Calculated properties

r2SCAN+rVV10 predicts that a single Zn adatom at a square-microfacet (A-type) step on the Os(0001) surface has a distance to the nearest Os atom at the step's foot of 2.60 Å, a qB at the foot of the step of 0.31 e and a Hirshfeld local magnetic moment magnitude at the bottom of the step of 0.00 μB.